Calculated properties

compound & symmetry & theory & average plasma frequency [eV] \\
\hline
orthorhombic SnTi3 & - & r2SCAN, from the Fermi surface & 1.76 \\
Hf3Mn & Cmcm & r2SCAN, from the Fermi surface & 2.20 \\
SnZn3 & Fm-3m & r2SCAN, from the Fermi surface & 11.27 \\
HfN4Sc3 & C2/m & r2SCAN, from the Fermi surface & 4.78 \\
BaGeHRh & P4/nmm & r2SCAN, from the Fermi surface & 1.89 \\
tungsten carbide & Fm-3m & r2SCAN, from the Fermi surface & 9.63 \\
TaMo & Cmmm & r2SCAN, from the Fermi surface & 6.63 \\
BaK4Rb & P-3m1 & r2SCAN, from the Fermi surface & 2.93 \\
Ag3Au3In & Ama2 & r2SCAN, from the Fermi surface & 6.67 \\
InS2Ti & P63/mmc & r2SCAN, from the Fermi surface & 4.34 \\
AsBiSb2 & P4mm & r2SCAN+rVV10, from the Fermi surface & 2.34 \\
Cu3In & Pm-3m & r2SCAN+rVV10, from the Fermi surface & 9.17 \\
IrZn2 & I4/mmm & r2SCAN+rVV10, from the Fermi surface & 5.82 \\
F6Ga2K & F-43m & r2SCAN, from the Fermi surface & 2.88 \\
O13P2W3 & P-62m & PBEsol, from the Fermi surface & 2.76 \\
HgSb2 & P-3m1 & r2SCAN+rVV10, from the Fermi surface & 5.72 \\
TaRu & P4/mmm & r2SCAN, from the Fermi surface & 6.92 \\
RbNi2P2 & I4/mmm & r2SCAN, from the Fermi surface & 4.75 \\
PdScZr2 & Cmcm & r2SCAN, from the Fermi surface & 2.87 \\
HgMg2 & P4/nmm & r2SCAN, from the Fermi surface & 7.33 \\
β1-AlCu3 & Fm-3m & r2SCAN, from the Fermi surface & 9.25 \\
FeO9ReSr3V & P4mm & r2SCAN, from the Fermi surface & 2.07 \\
scandium monotelluride & P-6m2 & r2SCAN+rVV10, from the Fermi surface & 2.28 \\
KTaTe3 & Pnma & r2SCAN, from the Fermi surface & 0.30 \\
LiSrO & P4/nmm & r2SCAN, from the Fermi surface & 2.97 \\
Se3Zr2 & R-3 & r2SCAN+rVV10, from the Fermi surface & 2.79 \\
In2BrCl2 & P4/mmm & r2SCAN+rVV10, from the Fermi surface & 3.10 \\
Al4Ga3Zn & P4/mmm & r2SCAN, from the Fermi surface & 11.88 \\
α-pentatantalum trisilicide & - & r2SCAN, from the Fermi surface & 3.95 \\
O4TiW & Cmmm & r2SCAN+rVV10, from the Fermi surface & 2.65 \\
In2LiS4 & Fd-3m & r2SCAN+rVV10, from the Fermi surface & 1.57 \\
NiGe2 & Fm-3m & r2SCAN, from the Fermi surface & 6.59 \\